3C-silicon carbide, carbon-site copper, neutral charge state, spin magnetic moment 3 μ_B / r²SCAN + T-matrix and Boltzmann transport (remark: this method missed its lab check; leaves out scattering by the defect's spin or reorientation; may not be converged in the phonon mesh; rough, as it's largely extrapolated to long waves) / lattice thermal conductivity (LTC) with 1 × 10^21 defects/cm^3 at T = 300 K: 82.6 W/(m·K)
antipolar Pbca-ZrO2 with 12.5% of the host cations replaced by scandium and 3.12% of the oxygen sites left vacant to compensate, polar-phase (111) in-plane lattice, ε_∥ = 0%, this phase in its lowest-energy epitaxial orientation, single quasirandom Zr28Sc4O62 supercell / r²SCAN+rVV10 / volume/cation: 33.65 Å3 / average biaxial film stress σ_f (compressive negative): 0.3 GPa
hydroxylated α-Al2O3(0001), with 15.3 bridging OH per nm², band of the O-H stretch of weakly hydrogen-bonded OH bonded to two Al (one mode per cell) at the reacting site after the step O-H* + MoOCl4 → O-MoOCl3* + HCl, 1.4 nm² cell / r²SCAN+rVV10 (remark: such values missed their lab check in r2SCAN+rVV10; the product may have lower forms; rough for a hydrogen-bonded group) / Morse estimate of the anharmonic vibrational wave number: 3506 cm^-1
reaction Ru(C6H6)(chd)* → Ru(C6H6)* + chd* on Ru(10-15) precovered with 11.8 H per nm², 1.69 nm² cell, chd: 1,3-cyclohexadiene / harmonic transition-state theory on optB88-vdW//rev-vdW-DF2 (remark: the same calculation in rev-vdW-DF2 missed its lab check on clean surfaces' barriers; an adsorbate's ring lies on the surface, and has nearly left its metal; DFT didn't follow the whole path; may be too fast, as any rise to the separated fragments isn't counted) / log10 of the forward rate coefficient in s⁻¹ at 200 °C: 9.9 / log10 of the forward rate coefficient in s⁻¹ at 300 °C: 10.6 / log10 of the forward rate coefficient in s⁻¹ at 400 °C: 11.1